Computed values

At the LAK ΔSCF on r2SCAN geometries level, a Zn atom (with a share of the trapped electrons; neighbours O at 1.89, 1.89 and 1.93 Å; nearest metal Zn at 2.85 Å; 2.54 Å from the defect) at an O vacancy (charge 0; the missing O was bonded to 1 In and 3 Zn; nearest metals Zn at 1.5 Å, In at 1.9 Å, Zn at 2.3 Å, Zn at 2.5 Å and Zn at 3.7 Å) in a-In–Ga–Zn–O with cation ratio In:Ga:Zn = 2:1:2 (remark: not checked against measurements; a learned potential made the glass) shows a core-electron binding energy shift ΔCEBE of Zn 2p from the Zn mean in the defect-free film of 0.48 eV.
According to HISS, hydrogen interstitial defect in a-In-Mg-O, In/Mg = 5/1 (model 3 (145 atoms/cell), Fermi level at E<sub>C</sub>, reservoir ½H<sub>2</sub>) (remark: a learned potential made the glass; the activation energy is too high, to judge by measurements on In-Ga-Zn oxides) has a formation plus migration energy for long-range diffusion, from the lowest-energy site, charge state +1 of 0.29 eV.
At the r2SCAN+rVV10 level, a bilayer of H-WSTe (S-W-Te from the bottom) in AbA CbC stacking (stacking written from the bottom layer up, anion sites capitalized) (remark: rough, as the gap is nearly or fully closed) shows a vertical separation between the closest atomic planes of neighboring layers of 3.444 angstrom, a rigid-layer shear mode frequency of 9.6 1/cm and a LB mode frequency (rigid-layer approximation) of 23.3 1/cm.
At the r2SCAN+rVV10 level, the reaction Zn-O + HF → Zn-F + H-O of one molecule with one Zn-O bond in a-Zn<sub>2</sub>SiO<sub>4</sub> (for a single typical 2.05 Å bond, target Zn 4-fold coordinated by O, leaving O attached to 1 Si and 2 Zn at 104° and 116° to the bond) (remark: barely checked against measurements; a learned potential made the glass; other bonds change too; probably about 0.2 eV too low, to judge by coupled cluster on molecules; the search is unsure in glasses with a metal) shows a relative TS energy ΔE<sub>TS</sub> (w.r.t. the gas-phase reactant and guest-free glass) of 0.76 eV and a reaction barrier measured from the molecule's most stable state beside the bond of 1.12 eV.
At the optB88-vdW//rev-vdW-DF2 level, C2H6 adsorbed on Al-terminated Ni2Al3(10-11) (remark: the same calculation in rev-vdW-DF2 missed its lab check on binding energies) shows an adsorption free energy in the harmonic approximation at 200 °C and 10 Pa of 0.65 eV, an adsorption free energy in the harmonic approximation at 300 °C and 10 Pa of 0.83 eV and an adsorption free energy in the harmonic approximation at 400 °C and 10 Pa of 1.01 eV.
According to a mean-field microkinetic model on r2SCAN+rVV10//rev-vdW-DF2 (worse than guessing on published processes), TiBr<sub>4</sub>/SiCl<sub>4</sub>/H<sub>2</sub> thermal ALD of TiSi<sub>2</sub> on Si-terminated C49-TiSi<sub>2</sub>(021) (a < c < b setting) (doses: 10 Pa for 2 s then 100 Pa for 10 s then 100 Pa for 10 s, with 5 s purges) (remark: this model missed its lab check; no growth of TiSi2; that may be false, as this functional puts deposition too far uphill; not yet steady) has a net Si loading per cycle at T = 300 °C of -0.023 atoms/nm² and a net Ti loading per cycle at T = 300 °C of -0.011 atoms/nm².
According to HSE06 hybrid DFT, a vacancy of S in 2H-WS2 (space group P63/mmc) (net spin 0 μB at charge 0 and 1 μB at charge -1) (remark: such values missed their lab check) has a Franck–Condon energy E<sub>FC</sub> in final charge state 0, from the ground-state geometry of initial charge state -1 of 0.10 eV, a dimensionless Huang–Rhys coupling constant S for the defect relaxing in charge state 0 from its charge -1 geometry of 6.1, an accepting-mode phonon energy ħΩ for charge state 0, along the 0/-1 configuration coordinate of 17 meV, a Franck–Condon energy E<sub>FC</sub> in final charge state -1, from the ground-state geometry of initial charge state 0 of 0.10 eV, a dimensionless Huang–Rhys coupling constant S for the defect relaxing in charge state -1 from its charge 0 geometry of 6.3 and an accepting-mode phonon energy ħΩ for charge state -1, along the 0/-1 configuration coordinate of 17 meV.
According to harmonic transition-state theory on optB88-vdW//rev-vdW-DF2, the reaction Ir(CH2CHCHCH2)(Cp)* → Ir(CH2CHCCH2)(Cp)* + H* on Ir(211) precovered with 7.7 NH per nm² (lateral cell area: 1.82 nm²) (remark: the same calculation in rev-vdW-DF2 missed its lab check on clean surfaces' barriers; the barrier may be too high, as the path starts above the reactants' lowest state; may be too fast, as any rise to the separated fragments isn't counted) has a log10 of the forward rate coefficient in s⁻¹ at 200 °C of 1.9, a log10 of the forward rate coefficient in s⁻¹ at 300 °C of 3.8 and a log10 of the forward rate coefficient in s⁻¹ at 400 °C of 5.2.
At the ωB97M-V//ωB97X-D3(BJ) level, the gas-phase dissociation Hf(SiH3)(NMe2)3⁺ → Hf(NMe2)3 + SiH3⁺ (remark: not checked against measurements) shows a fragmentation energy at 0 K of 3.64 eV.
According to r2SCAN+rVV10//rev-vdW-DF2, the reaction Al(CH3CH(CH2)CH3)3Cl* + ZrCp2Cl* → Zr(CH3CH(CH2)CH3)Cp2Cl* + Al(CH3CH(CH2)CH3)2Cl* on Al-terminated D023-ZrAl3(110) (remark: the same calculation in rev-vdW-DF2 missed its lab check; a much lower path may exist; only an estimate, as no saddle converged) has a reaction barrier referenced to the separately adsorbed reactants of 1.75 eV.
According to r2SCAN meta-GGA, an In atom (bonded to 6 O; to 7 O without the defect; 2.47 Å from the defect) at an O vacancy (charge +2; the missing O was bonded to 4 In; nearest metals In at 2.2 Å, In at 2.3 Å, In at 2.3 Å, In at 2.5 Å and In at 3.6 Å) in amorphous In-Ga-O with In:Ga = 2:1 (remark: not checked against measurements; a learned potential made the glass; without the cell's charged background, about 0.2 eV higher per unit of positive charge; with the core hole its sign may differ) has an initial-state ΔBE(In 1s) vs. the In mean in the defect-free film of 0.24 eV and a defect-induced initial-state shift in the In 1s binding energy of the same atom of 0.27 eV.
According to RPBE//rev-vdW-DF2, the reaction Si2H6* → SiH3SiH2* + H* on Ru(10-15) precovered with 2.4 Me-amd per nm² (1.69 nm² cell, Me-amd: N,N'-dimethylacetamidinate) (remark: not checked against measurements; an adsorbate has partly split; an adsorbed state may be short-lived; it may split as it lands) has a reaction energy for separately adsorbed reactants and products of -0.33 eV.
At the r2SCAN with semicore states level, an O atom (bonded to 1 In and 3 Zn at 1.94 to 2.16 Å) in a-In–Ga–Zn–O with cation ratio In:Ga:Zn = 4:1:1 (quenched structure 6, no defects) (remark: such values missed their lab check; a learned potential made the glass) shows a C_Q (e²qQ/h) of ¹⁷O of 2.49 MHz.
At the rev-vdW-DF2 level, the band of the antisymmetric Ga-N stretch of N bonded to three Ga and Hf (mixed with the symmetric Hf-N stretch of N bonded to three Ga and Hf; the highest in wavenumber of 3 such; one mode per cell) at the reacting site after the step HfCl4 → HfCl3* + Cl* on bare GaN(10-10) (1.0 nm² cell) (remark: the product may have lower forms) shows a d<sub>avg</sub> of the bonds involved in the stretching mode of 2.001 angstrom.
According to HSE06 hybrid DFT, near-interfacial V_O with a neighboring 2 O → 2 N substitution in the a-SiO<sub>2</sub>/a-InGaZnO<sub>4</sub> stack (model 2) (6.6 Å from interface 1 on the amorphous InGaZnO<sub>4</sub> side) (remark: one site in one model; involves a charge at which two N have bonded as N2 or its anion; this method missed its lab check) has a Fermi contact coupling of 14N at the atom carrying the most spin, charge state +3 of 39.0 MHz.
According to r2SCAN+rVV10, layered hexagonal phase of AlN containing calcium at 16.7% and silicon at 16.7% of the cation sites, constrained to stay flat (epitaxial constraint: wurtzite-phase (0001), biaxial strain +2%, single quasirandom configuration, Al<sub>32</sub>Ca<sub>8</sub>Si<sub>8</sub>N<sub>48</sub>) has an effective coordination number of N of 3.3 and an average bond length of N of 1.857 angstrom.
According to r2SCAN+rVV10, one triplet O2 molecule in a-GeS<sub>2</sub> (at the top of the barrier in one periodic cell's bottleneck, closest contact 2.88 Å between O of the gas and S of the glass, opening centred 2.42 Å from the nearest atom of the undisturbed structure) (remark: a learned potential made the glass; the search can miss sites where the gas takes an electron or reacts; one of the path's saddles is unconfirmed, so the barrier may be too low) has a q<sub>Bader</sub>(molecule) of -0.07 e, a spin population on the molecule normalised to that of the free molecule of 0.97, a molecular bond distance d<sub>mol</sub> of 1.225 angstrom, a largest single-atom displacement of the glass network of 0.57 angstrom and a glass deformation energy E<sub>def</sub> of 0.25 eV.
At the r2SCAN meta-GGA level, an O atom (bonded to 4 In; 3.75 Å from the defect) at an O vacancy (charge +2; the missing O was bonded to 3 In; nearest metals In at 2.2 Å, In at 2.3 Å, In at 2.4 Å, Ga at 3.6 Å and Ga at 3.8 Å) in amorphous In-Ga oxide (In:Ga = 3:1) (remark: such values missed their lab check; a learned potential made the glass; includes a lasting rearrangement of the glass) shows a C_Q (e²qQ/h) of ¹⁷O of 2.62 MHz and a η (EFG) of 0.83.
At the HSE06 hybrid DFT level, Au<sub>Hf</sub> in ordered Hf<sub>0.5</sub>Zr<sub>0.5</sub>O<sub>2</sub> (space group P2<sub>1</sub>) (chemically ordered alloy) shows an Au–O nearest-neighbour bond length for charge -2 of 2.07 angstrom, an Au off-site displacement, q = -2 of 0.27 angstrom, an Au–O nearest-neighbour bond length for charge -3 of 1.98 angstrom and an Au off-site displacement, q = -3 of 1.07 angstrom.
According to r2SCAN on HSE06 geometries, the Si<sub>Hf</sub>–W<sub>Hf</sub> center in monoclinic HfO<sub>2</sub> (space group P2<sub>1</sub>/c) (charge 0, spin 1, about C1 symmetry, nucleus: O with 1 Si at 1.70 Å, 1 W at 2.36 Å and 2 Hf at 2.42 to 2.77 Å, 2.36 Å from the atom with the most spin) (remark: in a test radical the isotropic part was over 25% off the all-electron value) has an isotropic ¹⁷O hyperfine constant A<sub>iso</sub> of -16.1 MHz and an anisotropic part b of the ¹⁷O hyperfine interaction (A∥ = a<sub>iso</sub> + 2b) of -1.63 MHz.
According to r2SCAN meta-GGA, an O atom (bonded to 2 In and 2 Zn; 3.67 Å from the defect) at an O vacancy holding one H (charge -1; as H on metal; the missing O was bonded to 2 In and 2 Zn; nearest metals Zn at 1.8 Å, In at 1.9 Å, In at 1.9 Å, Zn at 2.5 Å and Zn at 3.1 Å) in a-In–Ga–Zn–O with cation ratio In:Ga:Zn = 5:1:6 (remark: such values missed their lab check; a learned potential made the glass; the structure isn't a minimum in HSE06; metals trap two of the electrons, and in HSE06 such forms are almost never as stable as charge +1) has a C_Q (e²qQ/h) of ¹⁷O of 2.97 MHz and a η (EFG) of 0.71.
At the DFT (PBEsol) level, the band of the C-C stretch of CH3 bonded to C (one mode per cell) at the reacting site before the step Et* + H* → C2H6 (earlier: C2H6 dissociates at a bond to H) on bare Mo(110) surface (A<sub>cell</sub> = 1.1 nm²) (remark: not checked against measurements) shows an infrared intensity I<sub>⊥</sub> (per cell, field perpendicular to the surface plane) of 0.0 km/mol.
At the HSE06 on r2SCAN geometries level, an O atom (bonded to 3 Zn; 3.35 Å from the defect) at interstitial H (charge -1; as H on metal; nearest metals Zn at 1.7 Å, Zn at 1.8 Å, Zn at 2.8 Å, Zn at 3.0 Å and In at 3.0 Å) in amorphous In-Ga-Zn oxide (In:Ga:Zn = 1:1:2) (remark: such values missed their lab check; a learned potential made the glass; usually not the lowest form at this charge) shows a C_Q (e²qQ/h) of ¹⁷O of 4.25 MHz.
At the DD-PBE0 on HSE06 geometries level, In on Ge's site next to N on Ge's site in diamond-cubic Ge (space group Fd-3m) (at the measured lattice, charge -1, spin 1/2, about C3v symmetry, nucleus: Ge with 4 Ge at 2.44 to 2.50 Å, 2.5 Å from the atom with the most spin, mean of 6 alike) (remark: the cell is far too small for this state; sensitive to the k-mesh; rough, as it's sensitive to the k-mesh; the isotropic part lacks core polarization) shows an isotropic ⁷³Ge hyperfine constant of -13.6 MHz and an anisotropic ⁷³Ge hyperfine coupling constant b (A∥ = a + 2b) of -0.56 MHz.